crystal	symmetry	case	functional	remark	minimum optical phonon frequency ω_min at the Γ point (imaginary modes negative) [cm⁻¹]
Ag2CdSiS4	I-42m	-	PET-MAD-S 1.6 (machine-learned potential)	-	34.76
ordered In0.5Ga0.5S0.5Te0.5	R3m	-	rev-vdW-DF2	-	43.50
Co3WMn	Cc	-	PET-OMat-S (machine-learned potential)	-	67.37
ZnCd2S2Se	P3m1	-	DFT-PBEsol	-	35.59
PuRu	Pm-3m	+2.4% uniaxial strain along [110], other dimensions held	DFT-PBEsol	doubtful	115.4
Cu3Pd2	I4/mmm	-	PET-MAD-S 1.6 (machine-learned potential)	-	116.7
PtFe5Mn2	Imm2	-	MACE-MPA-0 (machine-learned potential)	not the ground state	60.20
In2Al5As6Sb	R3m	-	PET-MAD-S 1.6 (machine-learned potential)	-	29.54
NiMo4Ta	P3m1	-	EAM (force field)	-	23.45
Ir3Ge4	R-3m	-	MACE-MPA-0 (machine-learned potential)	-	65.05
Sr2ZrPbO6	I4/m	-	DFT-PBEsol	-	-107.7
Ni3Cr	Pmmm	-	MEAM (force field)	-	136.3